When the AlTi5Sb2 (101) surface in I4/mcm, #140 (9.2 Å slab) is calculated with HISS, the density of states within about 0.2 eV of the Fermi level is 0.471 states/eV per atom.

When a (110)-oriented film of GaNi2Zr (roughly 8 Å in thickness, outermost Ga sites occupied by Ge) is calculated with DFT-PBEsol, the density of states within about 0.2 eV of the Fermi level is 0.684 states/eV per atom.